- antiperovskite Ba3SnO (space group No. 221): DFT-LDA lowest optical phonon at the zone centre (negative if imaginary) 38.86 cm⁻¹
- Au2In3Sn (space group No. 160): r²SCAN volume 24.0 Å³ per atom
- ScS2 (space group No. 12), fixed LuS2 cell: r²SCAN mean distance to the nearest neighbour 2.442 Å, mean distance from the Sc site to its 7 nearest neighbours 2.741 Å
- K2CdSiSe4 (space group No. 121), fixed K2CdSiTe4 cell: HSE mean distance to the nearest neighbour 2.703 Å, mean distance from the Se site to its 2 nearest neighbours 2.553 Å
- tribarium tungstate (space group No. 12): HSE theoretical band gap 4.04 eV
- ordered TiGa0.2Al0.8 (space group No. 123): r2SCAN+rVV10 (remark: doubtful: it includes the strain energy of another functional's geometry) formation energy -0.47 eV per atom
- VAg2 (space group No. 63): r²SCAN (remark: not the ground state; doubtful) lowest optical phonon at the zone centre (negative if imaginary) 74.37 cm⁻¹
- V2SiMoC4 (space group No. 156), -1% equibiaxial strain in (0001): r²SCAN (remark: without LO-TO splitting) highest zone-center phonon 762 cm⁻¹